Calculated properties

Calculations on YPt5 (No. 65) with r²SCAN yield a resistivity × MFP, worst axis of 13.2 ×10⁻¹⁶ Ω m².

Calculations on V3Cr2Ga2 (No. 12) with r²SCAN yield a resistivity × MFP, worst axis of 58.5 ×10⁻¹⁶ Ω m².